DFT results

Compound, System, Method, Remark, Result
P on the Ni site at the Σ11 (113)[1-10] symmetric tilt grain boundary in fluorite NiSi₂, "substitutional at a Ni site 1.9 Å from the GB plane, one solute per 0.72 nm²", r²SCAN, not checked against measurements, segregation energy from a substitutional site in bulk NiSi2 (negative if bound) -1.52 eV
Cl substituting for Si at the coincidence interface of Si-terminated NiSi2(111) with Ti-terminated TiN(111), "1 solute per 0.88 nm², 7:12 surface unit cell match, twist angle 10.9°, TiN strain -2.8% and -2.8%", GGA-PBEsol, "not checked against measurements; an idealized interface, with no sites tried inside the TiN", segregation energy from a substitutional site in bulk NiSi2 (negative if bound) (most stable site) -1.39 eV
Cl substituting for Si at the metastable form of the coincidence interface of Si-terminated NiSi2(111) with O-terminated α-quartz SiO2(0001), "substituting for Si 1.1 Å from the interface plane, one solute atom per 0.88 nm², matched at 7:4 surface cells, rotated by 19.1°, SiO2 strained by 2.4% and 2.4%", r²SCAN, "not checked against measurements; an idealized interface, with no sites tried inside the SiO2; the partner has distorted; the clean interface may be only metastable; the solute relaxes over 1 Å off that site", segregation energy from a substitutional site in bulk NiSi2 (negative if bound) -1.66 eV